DFT results

Task: estimate the r2SCAN+rVV10 result for Y₂STeSe (Cm) (remark: doubtful: it includes the strain energy of another functional's geometry).
Answer: formation energy per atom -2.0 eV per atom

Q: What does optB88-vdW give for Hf2CN4 (P-3m1)?
A: The lowest optical phonon frequency at Γ (imaginary shown as negative) is 115.2 cm^-1.